DFT results

BaFe(BO3)2 [P-1]
functional: HSE06
ion-clamped dielectric constant: 5.31
refr. index: 2.31
birefringence Δn: 0.947
electronic zero-frequency reflectivity R(0): 0.156
electronic dipole polarizability: 17.1 Å³ per formula unit